TaW2 (Fd-3m) | r2SCAN | average volume per atom: 17 Å3/atom